According to rev-vdW-DF2, Ba5Sb2Te5F6 [Cm] has a magnetic moment of 0.0 μB/atom.